Within DFT (r2SCAN), Ni2IrZn (Pmm2) is found to have an EFG V_zz (Zn) of 3.33 ×10²¹ V/m², an asymmetry parameter of the electric field gradient at Zn of 0.46, an unsigned quadrupole coupling constant (QCC) of Zn of 9.81 MHz and a maximum zinc nuclear quadrupole resonance (NQR) frequency of 2.83 MHz.

Within DFT (r2SCAN), Zr2TiInC (P4/mmm) is found to have an EFG V_zz (C) of -0.76 ×10²¹ V/m² and an asymmetry parameter of the electric field gradient at C of 0.00.